r²SCAN+rVV10 gives the (1-11) facet of triclinic Sb(N₃)₃ (P-1, #2) a surface energy σ of 0.24 J/m2.
r²SCAN+D4 gives the (001) facet of monoclinic Sc₂TaS₆ (scandium tantalum sulfide) (C2/m, #12) (remark: perhaps lowered by a distortion) a surface energy σ of 0.25 J/m2.
r2SCAN predicts that the (114) surface of NaBiTi2O6 (I4mm) has a surface energy σ of 0.91 J/m2.
r²SCAN+rVV10 gives the (120) surface of MgZn4Te5 (I-4) a surface energy σ of 0.44 J/m2.
r2SCAN predicts that the (10-11) surface of HgZr4N3 (P63/mmc) has a surface energy σ of 1.86 J/m2.
r2SCAN gives the (100) facet of tetragonal Cd₂PI (I-42d, #122) a surface energy σ of 0.36 J/m2.
r2SCAN gives the (001) facet of monoclinic Zr₃NiSi₃ (zirconium nickel silicide) (C2/m, #12) (treated as non-magnetic) a surface energy σ of 1.81 J/m2.
r²SCAN+U+rVV10 predicts that the (100) facet of monoclinic Tl₂Ti₅O₁₁ (thallium titanium oxide) (C2/m, #12) has a surface energy σ of 0.63 J/m2.